Relaxed structures from a DFT study of these cases:
- an O vacancy with added H near the interface of amorphous Al2O3 on SnO(001)
- an O vacancy near the interface of amorphous Al2O3 on SnO(001)

They can include metastable forms and reference structures, such as a clean host or a free molecule. Learned potentials proposed many of the starting structures, and made any amorphous part.

A periodic cell (Al50HO122Sn48, charge +1), relaxed in r2SCAN+rVV10:
221
Lattice="10.7281 0 0 0 10.7281 0 0 0 28.4067" pbc="T T T"
Sn 4.529 4.655 1.647
Sn 9.962 4.778 1.628
Sn 7.151 7.427 1.628
Sn 9.716 10.161 1.647
Sn 7.1 2.008 1.652
Sn 1.767 2.058 1.702
Sn 1.828 7.474 1.859
Sn 4.304 10.025 1.873
O 8.558 3.418 2.678
O 5.674 0.627 2.826
O 0.322 0.778 2.826
O 5.911 5.994 2.782
O 3.225 6.055 2.794
O 8.597 6.105 2.757
O 5.723 8.67 2.842
O 0.356 8.84 2.81
O 8.344 0.757 2.925
O 5.872 3.308 2.9
O 3.192 3.367 2.884
O 0.502 3.46 2.906
O 0.561 6.152 2.906
O 8.411 8.791 2.852
O 2.983 0.694 2.966
O 3.036 8.71 3.147
Sn 7.254 4.707 3.91
Sn 4.458 2.028 4.035
Sn 9.779 2.113 3.965
Sn 1.867 4.725 4.016
Sn 4.532 7.298 4.036
Sn 9.802 7.455 3.967
Sn 7.073 10.08 4.004
Sn 1.613 10.148 4.077
Sn 1.788 1.977 6.48
Sn 7.149 1.972 6.472
Sn 4.556 4.627 6.474
Sn 9.92 4.677 6.463
Sn 1.811 7.341 6.474
Sn 7.178 7.341 6.469
Sn 4.405 9.995 6.48
Sn 9.763 10.038 6.476
O 0.385 0.647 7.606
O 5.746 0.604 7.591
O 3.197 3.291 7.612
O 8.565 3.329 7.577
O 3.216 5.972 7.59
O 5.901 5.973 7.641
O 8.579 6.012 7.601
O 0.396 8.693 7.584
O 5.767 8.655 7.607
O 3.061 0.611 7.656
O 8.423 0.651 7.678
O 0.51 3.33 7.666
O 5.881 3.289 7.691
O 0.54 6.013 7.665
O 3.089 8.652 7.695
O 8.451 8.69 7.673
Sn 4.474 1.942 8.77
Sn 9.834 1.984 8.757
Sn 1.876 4.649 8.76
Sn 7.244 4.65 8.757
Sn 4.497 7.305 8.759
Sn 9.859 7.346 8.761
Sn 1.724 10.008 8.764
Sn 7.087 10.013 8.769
Sn 1.824 1.842 11.216
Sn 9.939 4.512 11.183
Sn 4.63 4.561 11.212
Sn 1.89 7.256 11.185
Sn 7.132 7.295 11.213
Sn 9.772 10.005 11.219
Sn 7.166 1.908 11.275
Sn 4.427 9.954 11.278
O 3.263 3.19 12.29
O 3.259 5.892 12.316
O 8.606 5.927 12.278
O 0.402 8.586 12.307
O 0.399 0.536 12.367
O 5.758 0.575 12.415
O 0.562 3.21 12.395
O 8.604 3.246 12.376
O 0.577 5.908 12.364
O 5.934 5.941 12.422
O 5.785 8.628 12.406
O 3.069 0.532 12.481
O 8.43 0.552 12.452
O 5.918 3.259 12.497
O 3.095 8.571 12.462
O 8.47 8.592 12.465
Sn 9.875 7.237 13.274
Sn 1.955 4.519 13.429
Sn 4.485 1.909 13.592
Sn 9.878 1.911 13.581
Sn 7.278 4.596 13.565
Sn 4.506 7.236 13.568
Sn 1.727 9.923 13.56
Sn 7.1 9.963 13.588
O 10.439 4.638 15.456
Al 10.303 6.592 15.797
O 1.426 6.378 15.949
Al 1.341 4.633 16.317
O 10.691 8.226 16.661
O 2.546 3.556 16.83
O 8.881 6.034 16.84
Al 9.508 4.365 16.928
Al 1.746 7.829 16.881
O 0.557 1.522 17.211
H 4.37 1.437 17.343
O 8.589 2.939 17.301
O 8.856 0 17.403
O 3.581 0.947 17.628
Al 2.093 2.135 17.653
Al 9.68 1.532 17.795
O 5.779 3.803 17.831
Al 3.828 8.917 17.759
Al 9.776 9.247 17.759
O 0.264 4.7 17.894
O 5.633 9.336 18.029
O 8.225 8.449 18.063
Al 8.334 6.734 18.348
Al 7.302 10.186 18.263
Al 7.123 2.853 18.398
O 1.686 7.096 18.608
O 4.228 7.281 18.557
O 6.684 1.171 18.706
O 6.698 6.444 18.823
Al 5.783 7.897 19.104
Al 5.903 4.887 19.162
O 10.714 9.329 19.243
O 2.879 9.61 19.179
Al 0.49 5.819 19.291
Al 3.376 0.553 19.422
O 9.441 1.771 19.464
O 2.302 1.993 19.492
O 9.426 6.088 19.561
Al 3.235 6.233 19.614
O 7.256 3.964 19.856
Al 1.59 8.471 19.947
O 1.965 4.953 20.024
O 7.532 10.012 20.015
O 4.602 5.254 20.324
Al 6.527 0.734 20.52
O 4.631 0.612 20.611
Al 2.125 3.293 20.726
O 0.528 7.062 20.758
O 5.759 8.307 20.807
Al 10.188 9.654 20.922
Al 9.951 2.092 21.022
O 2.964 7.395 20.987
Al 9.416 6.535 21.372
O 1.22 9.513 21.368
O 6.298 2.269 21.453
O 0.633 3.006 21.548
O 9.037 8.367 21.452
Al 7.311 9.026 21.582
O 3.633 3.169 21.672
Al 7.299 3.828 21.669
O 10.016 0.471 21.79
O 7.836 5.749 21.906
Al 4.429 7.909 21.912
Al 4.666 1.785 21.975
O 8.883 3.126 21.966
Al 1.419 6.332 22.148
Al 4.345 4.834 22.189
O 6.858 10.668 22.18
O 10.55 5.494 22.43
O 4.961 6.473 22.721
O 2.629 5.209 22.866
O 3.763 9.199 22.94
Al 1.971 9.303 22.915
O 5.986 4.294 23.011
Al 10.12 3.845 23.057
O 6.954 8.21 23.13
Al 6.714 6.34 23.16
O 1.459 7.662 23.359
Al 10.498 0.605 23.522
O 4.368 1.046 23.542
Al 7.389 0.597 23.679
O 1.305 10.565 23.899
O 10.56 2.285 23.971
O 8.974 10.681 24.146
O 7.272 2.258 24.167
Al 4.64 9.94 24.348
O 9.083 4.35 24.437
O 3.977 3.607 24.636
Al 2.642 4.757 24.633
Al 5.836 3.318 24.711
O 6.396 10.359 24.847
O 7.106 6.578 24.876
Al 6.917 8.403 24.931
Al 3.715 1.77 25.108
Al 1.427 7.335 25.077
O 1.048 4.265 25.215
O 5.098 8.353 25.217
Al 8.342 2.944 25.524
O 2.892 6.346 25.451
O 10.641 6.657 25.588
O 3.581 10.568 25.633
O 2.09 1.797 25.741
Al 0.48 2.496 25.654
Al 10.05 4.978 25.796
O 5.271 1.983 25.904
O 1.41 8.858 25.854
Al 9.101 10.565 25.948
Al 1.659 10.691 25.868
O 6.93 3.986 25.962
O 8.451 8.831 26.046
O 10.682 0.577 26.063
Al 4.305 7.173 26.316
Al 6.3 0.693 26.447
O 8.004 1.153 26.43
Al 7.027 5.675 26.392
O 9.839 3.275 26.526
Al 9.542 7.519 26.752
O 8.716 5.939 26.93
O 5.526 6.214 27.04
O 3.407 8.205 27.44
Al 3.871 9.953 27.418
O 5.527 10.427 27.589
Al 1.577 8.658 27.668
O 2.121 10.376 27.713
O 10.632 8.162 27.936

A periodic cell (Al50HO122Sn48, charge +1), relaxed in r2SCAN+rVV10:
221
Lattice="10.7281 0 0 0 10.7281 0 0 0 28.4067" pbc="T T T"
Sn 7.085 2.018 1.649
Sn 4.519 4.673 1.646
Sn 9.954 4.783 1.626
Sn 7.146 7.439 1.626
Sn 9.709 10.162 1.647
Sn 1.753 2.065 1.701
Sn 1.824 7.482 1.866
Sn 4.295 10.04 1.873
O 8.545 3.423 2.675
O 5.66 0.644 2.832
O 0.308 0.781 2.827
O 5.906 6.01 2.783
O 3.221 6.068 2.806
O 8.593 6.111 2.756
O 5.719 8.686 2.841
O 0.352 8.842 2.814
O 8.331 0.763 2.917
O 5.858 3.325 2.897
O 3.177 3.379 2.878
O 0.489 3.463 2.91
O 0.557 6.155 2.906
O 8.408 8.797 2.858
O 2.97 0.707 2.967
O 3.031 8.724 3.151
Sn 7.246 4.718 3.908
Sn 4.444 2.044 4.033
Sn 9.764 2.117 3.963
Sn 1.857 4.731 4.018
Sn 4.53 7.314 4.038
Sn 9.796 7.459 3.968
Sn 7.064 10.09 4.003
Sn 1.604 10.158 4.079
Sn 1.772 1.992 6.481
Sn 7.134 1.984 6.473
Sn 4.55 4.647 6.475
Sn 9.912 4.683 6.465
Sn 1.808 7.354 6.474
Sn 7.176 7.352 6.471
Sn 4.395 10.016 6.481
Sn 9.753 10.044 6.476
O 5.729 0.623 7.601
O 0.368 0.654 7.607
O 3.184 3.312 7.605
O 8.551 3.334 7.577
O 3.215 5.994 7.598
O 5.9 5.992 7.647
O 8.578 6.018 7.605
O 0.392 8.701 7.586
O 5.763 8.674 7.6
O 3.046 0.632 7.659
O 8.407 0.656 7.674
O 0.496 3.338 7.676
O 5.868 3.308 7.693
O 0.538 6.021 7.662
O 3.084 8.673 7.696
O 8.447 8.696 7.682
Sn 4.458 1.964 8.77
Sn 9.818 1.99 8.758
Sn 1.869 4.663 8.76
Sn 7.238 4.66 8.759
Sn 4.495 7.327 8.76
Sn 9.857 7.352 8.763
Sn 1.713 10.023 8.764
Sn 7.077 10.024 8.77
Sn 1.803 1.87 11.2
Sn 9.928 4.516 11.188
Sn 4.63 4.592 11.22
Sn 1.891 7.273 11.183
Sn 7.14 7.303 11.227
Sn 9.755 10.008 11.231
Sn 7.15 1.921 11.291
Sn 4.422 9.987 11.264
O 3.247 3.223 12.261
O 3.268 5.931 12.332
O 8.613 5.927 12.296
O 0.403 8.598 12.316
O 0.378 0.547 12.363
O 5.739 0.593 12.436
O 0.545 3.218 12.403
O 8.59 3.245 12.385
O 0.582 5.916 12.355
O 3.097 8.607 12.447
O 5.785 8.653 12.39
O 8.405 0.547 12.47
O 3.047 0.566 12.452
O 5.904 3.286 12.507
O 5.937 5.972 12.454
O 8.466 8.589 12.498
Sn 9.887 7.237 13.288
Sn 1.951 4.53 13.433
Sn 1.724 9.957 13.541
Sn 4.453 1.94 13.596
Sn 9.871 1.921 13.592
Sn 7.273 4.606 13.586
Sn 4.503 7.276 13.561
Sn 7.078 9.971 13.589
O 10.459 4.65 15.489
Al 10.345 6.577 15.805
O 1.496 6.336 15.968
Al 1.362 4.597 16.363
O 0.032 8.195 16.646
O 2.602 3.545 16.821
O 8.907 6.067 16.864
Al 9.514 4.396 16.962
Al 1.78 7.723 16.969
H 5.913 8.968 16.965
O 0.635 1.543 17.15
O 8.631 2.949 17.325
O 8.985 0.03 17.383
Al 3.155 9.713 17.484
O 3.427 0.711 17.629
Al 2.204 2.087 17.608
Al 9.889 9.258 17.729
Al 9.778 1.576 17.781
O 5.85 3.902 17.762
O 0.281 4.692 17.921
O 5.83 9.316 17.869
O 8.33 8.503 18.032
Al 7.503 10.238 18.305
Al 7.117 2.888 18.364
Al 8.347 6.794 18.37
O 4.18 7.044 18.423
O 1.653 7.078 18.647
O 6.786 1.185 18.726
O 6.706 6.539 18.841
Al 5.564 7.863 19.012
Al 5.909 4.955 19.125
Al 0.479 5.804 19.327
O 0.024 9.316 19.254
O 2.846 9.622 19.258
Al 3.374 0.591 19.468
O 9.602 1.743 19.458
O 2.373 2.054 19.474
O 9.42 6.088 19.573
Al 3.244 6.173 19.608
O 7.24 3.982 19.841
Al 1.602 8.432 19.998
O 7.593 10.031 20.038
O 1.951 4.945 20.069
O 4.615 5.207 20.343
Al 6.563 0.752 20.528
O 4.671 0.623 20.604
O 5.685 8.374 20.704
Al 2.146 3.289 20.751
O 0.519 7.043 20.793
Al 10.178 9.64 20.924
Al 9.993 2.075 21.04
O 2.969 7.377 20.965
Al 9.416 6.525 21.387
O 9.02 8.35 21.449
O 1.197 9.481 21.406
O 6.327 2.273 21.472
Al 7.284 9.007 21.548
O 0.672 2.969 21.598
Al 7.315 3.839 21.649
O 3.649 3.148 21.702
O 10.006 0.453 21.806
O 8.902 3.124 21.943
O 7.839 5.735 21.907
Al 4.428 7.916 21.883
Al 4.696 1.776 21.99
Al 4.358 4.821 22.183
Al 1.419 6.294 22.163
O 6.841 10.65 22.179
O 10.549 5.467 22.444
O 4.96 6.474 22.683
O 2.641 5.187 22.877
O 3.755 9.187 22.934
Al 1.963 9.274 22.94
O 5.997 4.302 23.027
Al 10.123 3.822 23.07
O 6.903 8.19 23.09
Al 6.697 6.308 23.151
O 1.472 7.626 23.373
Al 10.492 0.576 23.533
O 4.38 1.026 23.548
Al 7.39 0.573 23.676
O 1.302 10.544 23.917
O 10.532 2.255 23.991
O 7.274 2.234 24.17
O 8.969 10.648 24.152
Al 4.639 9.922 24.341
O 9.082 4.33 24.444
O 3.983 3.582 24.65
Al 2.647 4.729 24.638
Al 5.841 3.299 24.718
O 6.398 10.332 24.844
O 7.112 6.567 24.859
Al 6.909 8.386 24.908
Al 3.719 1.749 25.115
Al 1.436 7.303 25.09
O 1.047 4.237 25.208
O 5.092 8.331 25.21
Al 8.347 2.92 25.526
O 2.898 6.314 25.466
O 10.649 6.632 25.6
O 3.583 10.547 25.634
O 2.09 1.775 25.744
Al 0.478 2.471 25.663
Al 10.051 4.955 25.801
O 5.277 1.959 25.911
O 1.419 8.831 25.858
Al 1.659 10.669 25.872
O 6.935 3.968 25.964
O 8.448 8.806 26.04
Al 9.099 10.539 25.952
O 10.68 0.55 26.074
Al 4.309 7.154 26.318
Al 6.303 0.665 26.448
O 8.006 1.129 26.435
Al 7.033 5.661 26.379
O 9.841 3.256 26.536
Al 9.542 7.501 26.751
O 8.716 5.922 26.928
O 5.538 6.2 27.035
O 3.412 8.184 27.448
Al 3.873 9.932 27.415
O 5.531 10.398 27.59
Al 1.577 8.639 27.674
O 2.124 10.357 27.715
O 10.628 8.15 27.937

A periodic cell (Al50HO122Sn48, charge +1), relaxed in r2SCAN+rVV10:
221
Lattice="10.7281 0 0 0 10.7281 0 0 0 28.4067" pbc="T T T"
Sn 7.087 2.073 1.616
Sn 4.507 4.728 1.623
Sn 9.956 4.845 1.602
Sn 7.13 7.496 1.597
Sn 9.714 10.213 1.62
Sn 1.758 2.117 1.682
Sn 1.812 7.535 1.867
Sn 4.29 10.089 1.854
O 8.546 3.484 2.646
O 8.579 6.17 2.727
O 5.663 0.697 2.804
O 0.312 0.839 2.807
O 3.206 6.119 2.797
O 5.89 6.064 2.762
O 5.71 8.738 2.831
O 0.342 8.9 2.813
O 8.396 8.857 2.828
O 8.335 0.822 2.889
O 3.177 3.431 2.868
O 5.86 3.378 2.868
O 0.493 3.518 2.886
O 0.541 6.213 2.908
O 2.973 0.761 2.955
O 3.02 8.777 3.147
Sn 9.764 2.177 3.933
Sn 7.241 4.774 3.876
Sn 9.774 7.518 3.949
Sn 4.451 2.098 4.009
Sn 1.851 4.782 4.004
Sn 4.522 7.367 4.023
Sn 7.063 10.15 3.974
Sn 1.599 10.219 4.065
Sn 7.137 2.054 6.444
Sn 4.537 4.71 6.447
Sn 9.902 4.769 6.436
Sn 7.146 7.424 6.443
Sn 1.776 2.067 6.457
Sn 1.777 7.432 6.45
Sn 4.381 10.079 6.457
Sn 9.74 10.13 6.451
O 8.554 3.417 7.549
O 0.367 0.743 7.584
O 3.046 0.699 7.64
O 5.73 0.685 7.567
O 0.5 3.426 7.643
O 3.187 3.379 7.598
O 3.187 6.06 7.558
O 5.872 6.054 7.629
O 8.552 6.099 7.577
O 5.733 8.736 7.592
O 0.363 8.789 7.571
O 8.417 8.78 7.643
O 8.408 0.739 7.666
O 5.872 3.37 7.666
O 0.511 6.11 7.655
O 3.053 8.74 7.675
Sn 4.463 2.027 8.745
Sn 9.82 2.079 8.73
Sn 1.858 4.744 8.734
Sn 7.226 4.733 8.728
Sn 4.461 7.389 8.733
Sn 9.824 7.44 8.737
Sn 1.698 10.103 8.743
Sn 7.063 10.098 8.744
Sn 9.925 4.631 11.136
Sn 1.82 1.958 11.19
Sn 7.154 1.995 11.247
Sn 4.605 4.651 11.168
Sn 1.841 7.377 11.172
Sn 7.077 7.397 11.168
Sn 9.748 10.133 11.217
Sn 4.386 10.058 11.255
O 3.222 6.002 12.245
O 8.566 6.035 12.226
O 3.261 3.295 12.268
O 0.558 3.351 12.35
O 8.603 3.357 12.321
O 0.333 8.728 12.346
O 0.383 0.678 12.357
O 5.745 0.658 12.383
O 5.898 6.028 12.393
O 0.525 6.057 12.38
O 5.725 8.712 12.383
O 8.401 8.695 12.427
O 3.053 0.639 12.463
O 8.421 0.666 12.477
O 5.922 3.35 12.46
O 3.035 8.678 12.454
Sn 9.801 7.353 13.238
Sn 1.944 4.631 13.407
Sn 9.869 2.044 13.548
Sn 7.258 4.693 13.511
Sn 4.466 7.327 13.519
Sn 4.476 2.011 13.584
Sn 1.704 10.057 13.567
Sn 7.054 10.06 13.572
O 10.617 4.983 15.607
Al 9.94 6.669 15.804
H 3.306 6.024 16.342
O 2.344 6.157 16.287
Al 1.447 4.594 16.506
O 2.509 3.312 16.725
O 0.108 7.977 16.67
O 8.728 5.944 16.907
Al 9.568 4.384 17.018
Al 1.958 7.76 17.07
O 0.565 1.354 17.175
O 8.658 2.929 17.283
O 8.898 10.651 17.353
Al 2.163 1.862 17.574
Al 3.732 9.531 17.58
O 3.458 0.578 17.657
Al 9.864 9.178 17.721
Al 9.698 1.465 17.771
O 5.845 3.91 17.756
O 8.303 8.391 17.931
O 0.325 4.657 17.975
O 5.573 9.302 17.957
Al 7.308 10.117 18.201
Al 7.107 2.865 18.34
Al 8.285 6.725 18.433
O 4.193 6.879 18.463
O 6.756 1.154 18.667
O 1.655 7.049 18.702
O 6.676 6.52 18.955
Al 5.522 7.852 19.027
Al 5.883 4.929 19.153
O 0.015 9.255 19.233
O 2.947 9.477 19.302
O 9.492 1.7 19.44
Al 0.489 5.79 19.379
Al 3.346 0.479 19.477
O 2.328 1.941 19.46
O 9.422 6.035 19.578
Al 3.252 6.087 19.691
O 7.239 3.946 19.826
O 7.484 9.918 19.945
Al 1.634 8.39 20.008
O 1.945 4.877 20.088
O 4.612 5.114 20.41
Al 6.541 0.69 20.465
O 4.655 0.564 20.602
Al 2.125 3.194 20.73
O 0.502 7.007 20.825
O 5.64 8.282 20.756
Al 10.178 9.576 20.91
Al 9.949 2.022 21.009
O 2.947 7.278 21.037
O 6.311 2.218 21.432
Al 9.405 6.478 21.402
O 8.993 8.305 21.418
O 1.199 9.439 21.4
Al 7.244 8.948 21.509
O 0.633 2.911 21.557
Al 7.292 3.777 21.635
O 3.607 3.068 21.718
O 10.004 0.4 21.775
O 8.876 3.064 21.946
O 7.831 5.681 21.913
Al 4.413 7.832 21.939
Al 4.689 1.715 21.97
O 6.894 10.613 22.128
Al 4.335 4.735 22.234
Al 1.418 6.249 22.185
O 10.541 5.412 22.448
O 4.941 6.394 22.751
O 2.618 5.126 22.912
Al 1.954 9.227 22.944
O 5.993 4.219 23.025
O 3.741 9.128 22.957
Al 10.103 3.767 23.057
O 6.896 8.146 23.083
Al 6.694 6.265 23.154
O 1.453 7.586 23.389
Al 10.498 0.546 23.5
O 4.392 0.974 23.541
Al 7.403 0.527 23.643
O 1.296 10.505 23.911
O 10.554 2.219 23.981
O 8.984 10.618 24.14
O 7.281 2.179 24.171
Al 4.641 9.88 24.337
O 9.088 4.28 24.45
O 3.986 3.542 24.647
Al 5.847 3.246 24.707
Al 2.643 4.684 24.67
O 6.408 10.289 24.818
O 7.121 6.527 24.859
Al 6.915 8.346 24.898
Al 3.722 1.705 25.101
Al 1.435 7.263 25.104
O 5.101 8.296 25.221
O 1.053 4.195 25.264
Al 8.345 2.873 25.528
O 2.898 6.277 25.484
O 10.649 6.588 25.611
O 3.584 10.506 25.627
O 2.095 1.733 25.732
Al 0.477 2.425 25.668
Al 10.056 4.906 25.809
O 5.278 1.911 25.902
O 1.417 8.796 25.863
Al 9.108 10.502 25.939
Al 1.657 10.634 25.863
O 6.932 3.924 25.959
O 8.454 8.769 26.029
O 10.684 0.517 26.085
Al 4.314 7.119 26.325
Al 6.309 0.616 26.425
O 8.008 1.082 26.435
Al 7.034 5.618 26.374
O 9.832 3.205 26.543
Al 9.539 7.463 26.75
O 8.712 5.883 26.937
O 5.544 6.163 27.041
Al 3.875 9.899 27.399
O 3.414 8.152 27.455
O 5.537 10.355 27.577
Al 1.572 8.617 27.676
O 2.129 10.331 27.71
O 10.619 8.125 27.938

A periodic cell (Al50HO122Sn48, charge +1), relaxed in HSE06+D3(BJ):
221
Lattice="10.7281 0 0 0 10.7281 0 0 0 28.4067" pbc="T T T"
Sn 7.166 1.98 1.732
Sn 4.601 4.656 1.722
Sn 10.012 4.763 1.712
Sn 7.198 7.383 1.71
Sn 9.749 10.147 1.744
Sn 1.817 2.077 1.782
Sn 1.841 7.509 1.898
Sn 4.325 10.031 1.899
O 8.63 3.38 2.754
O 3.274 6.095 2.8
O 8.654 6.066 2.845
O 5.706 0.599 2.876
O 0.364 0.793 2.88
O 5.969 5.967 2.89
O 5.732 8.65 2.855
O 8.428 8.746 2.925
O 0.375 8.851 2.907
O 3.027 0.715 3.022
O 8.388 0.716 3.015
O 5.95 3.279 2.969
O 3.269 3.394 2.954
O 0.574 3.475 2.996
O 0.615 6.17 2.961
O 3.052 8.737 3.18
Sn 9.839 2.1 4.043
Sn 7.315 4.674 3.995
Sn 9.848 7.436 4.043
Sn 4.515 2.02 4.09
Sn 1.938 4.759 4.066
Sn 4.557 7.311 4.07
Sn 7.089 10.045 4.056
Sn 1.665 10.162 4.137
Sn 1.852 2.005 6.565
Sn 7.217 1.955 6.558
Sn 4.654 4.637 6.558
Sn 10.016 4.676 6.552
Sn 7.268 7.322 6.556
Sn 1.904 7.37 6.56
Sn 4.466 10.001 6.564
Sn 9.825 10.037 6.564
O 8.65 3.309 7.634
O 3.111 0.64 7.724
O 5.795 0.592 7.682
O 0.434 0.669 7.671
O 3.283 3.32 7.68
O 0.652 6.033 7.735
O 3.329 6.004 7.656
O 6.013 5.959 7.736
O 8.691 5.995 7.689
O 5.843 8.644 7.657
O 0.472 8.719 7.666
O 8.476 0.631 7.766
O 5.967 3.277 7.771
O 0.595 3.352 7.774
O 3.165 8.679 7.799
O 8.526 8.668 7.759
Sn 4.541 1.952 8.837
Sn 9.901 1.986 8.831
Sn 7.345 4.631 8.832
Sn 1.978 4.677 8.832
Sn 4.596 7.314 8.833
Sn 9.957 7.346 8.838
Sn 1.79 10.037 8.837
Sn 7.153 9.994 8.842
Sn 1.889 1.911 11.286
Sn 10.07 4.539 11.309
Sn 4.759 4.583 11.312
Sn 2.033 7.288 11.298
Sn 4.521 9.961 11.335
Sn 9.853 9.989 11.344
Sn 7.244 1.896 11.358
Sn 7.316 7.279 11.358
O 3.354 3.238 12.347
O 0.447 0.579 12.44
O 8.697 3.228 12.421
O 3.437 5.941 12.408
O 0.528 8.622 12.427
O 5.921 8.62 12.447
O 8.476 0.53 12.547
O 3.122 0.58 12.479
O 5.807 0.561 12.494
O 0.66 3.255 12.542
O 8.807 5.913 12.47
O 0.761 5.953 12.479
O 6.015 3.245 12.598
O 6.118 5.928 12.551
O 3.226 8.62 12.567
O 8.609 8.56 12.654
Sn 10.067 7.242 13.444
Sn 4.545 1.916 13.644
Sn 2.097 4.557 13.559
Sn 4.656 7.262 13.644
Sn 1.833 9.992 13.617
Sn 9.957 1.927 13.657
Sn 7.407 4.558 13.67
Sn 7.167 9.96 13.672
O 10.68 4.702 15.666
Al 10.629 6.66 16.006
O 1.741 6.361 16.294
H 3.221 8.858 16.408
Al 1.484 4.627 16.654
O 0.297 8.284 16.802
O 9.049 6.102 16.923
Al 9.606 4.407 17.044
O 2.642 3.533 17.184
O 8.904 0.008 17.326
O 0.579 1.592 17.299
Al 2.213 7.717 17.35
O 8.688 2.973 17.516
Al 3.876 9.867 17.595
O 5.846 3.917 17.657
Al 9.871 9.253 17.683
Al 2.171 2.021 17.828
O 3.406 0.746 17.877
Al 9.718 1.5 17.877
O 8.264 8.504 17.948
O 5.583 9.39 17.956
O 0.272 4.66 18.124
Al 7.337 10.179 18.159
Al 7.039 2.881 18.325
Al 8.264 6.801 18.336
O 3.919 7.084 18.301
O 6.691 1.167 18.65
O 6.564 6.537 18.686
O 1.529 7.027 18.826
O 2.645 9.326 18.802
Al 5.414 7.848 18.883
Al 5.811 4.934 19.041
O 10.569 9.383 19.311
Al 0.344 5.828 19.466
O 9.511 1.242 19.591
O 9.308 6.163 19.611
O 2.102 1.887 19.677
Al 3.088 6.196 19.653
Al 2.854 0.231 19.809
O 7.106 3.975 19.808
Al 1.372 8.527 19.982
O 7.589 10.06 19.953
O 4.502 5.227 20.234
O 1.808 4.996 20.262
Al 6.336 0.716 20.417
Al 9.397 10.014 20.507
O 4.454 0.508 20.579
O 5.58 8.314 20.611
Al 2.004 3.271 20.794
O 0.382 7.245 20.881
O 2.898 7.37 21.003
Al 9.922 1.96 21.087
O 1.877 9.925 21.057
O 8.793 8.418 21.343
O 6.152 2.227 21.361
Al 9.299 6.64 21.4
Al 7.089 8.946 21.511
O 0.506 2.997 21.597
Al 7.187 3.789 21.6
O 3.538 3.154 21.672
O 9.99 0.337 21.83
O 8.779 3.071 21.834
Al 4.534 1.728 21.91
O 7.76 5.74 21.885
Al 4.381 7.88 21.875
Al 4.25 4.801 22.137
Al 1.376 6.349 22.096
O 6.725 10.621 22.064
O 10.475 5.5 22.341
O 4.889 6.417 22.631
Al 2.031 9.4 22.736
Al 10.029 3.828 22.932
O 5.903 4.256 22.944
O 2.561 5.22 22.864
O 3.789 9.159 22.932
Al 6.608 6.274 23.107
O 6.718 8.171 23.05
O 1.437 7.769 23.237
O 4.273 1.031 23.496
Al 7.266 0.545 23.579
Al 10.407 0.492 23.573
O 1.281 10.536 23.799
O 10.393 2.223 23.893
O 7.18 2.208 24.068
O 8.82 10.597 24.066
O 9.011 4.329 24.316
Al 4.57 9.901 24.342
Al 5.75 3.273 24.638
O 3.895 3.591 24.603
Al 2.573 4.757 24.6
O 7.035 6.558 24.797
O 6.306 10.327 24.782
Al 1.367 7.372 24.946
Al 6.815 8.363 24.869
Al 3.626 1.752 25.052
O 0.972 4.233 25.124
O 5.029 8.334 25.232
Al 8.284 2.914 25.386
O 2.805 6.355 25.399
O 10.581 6.648 25.435
Al 0.395 2.49 25.522
O 3.506 10.557 25.594
O 1.986 1.762 25.659
Al 9.981 4.961 25.669
O 5.191 1.962 25.835
O 6.873 3.955 25.846
O 1.354 8.841 25.803
Al 1.59 10.653 25.785
O 10.577 0.483 25.855
Al 8.969 10.51 25.852
O 8.362 8.777 25.975
Al 6.966 5.637 26.305
Al 4.225 7.146 26.296
Al 6.214 0.676 26.387
O 7.919 1.113 26.36
O 9.761 3.247 26.405
Al 9.5 7.479 26.644
O 8.672 5.901 26.806
O 5.461 6.161 26.958
O 3.335 8.186 27.423
Al 3.784 9.94 27.378
O 5.428 10.442 27.543
Al 1.504 8.633 27.609
O 2.035 10.356 27.654
O 10.583 8.083 27.848
